{"compound": "tetragonal ZnAs2 (zinc diarsenide)", "space_group": "#96", "system": "As-site N (N_As), 8b lattice site, (x, y, z) = (0.0, 0.98, 0.87), growth limit where this defect forms most easily", "method": "r2SCAN with HSE06 band edges", "remark": "further charges may be stable", "formation energy with the Fermi level at midgap [eV]": 2.41}